Calculated properties

Compound & Functional & Remark & Schottky barrier to the conduction band [eV] & Schottky barrier to the valence band [eV] \\
\hline
MoSi$_{2}$/ZnSe(001) interface & r2SCAN with HSE06 band edges & this method failed a lab check: a barrier's change between two contacts on one III–V crystal; this method failed a lab check: a barrier's change between two nitrides or other such compounds on Si or Ge & 1.30 & 0.994 \\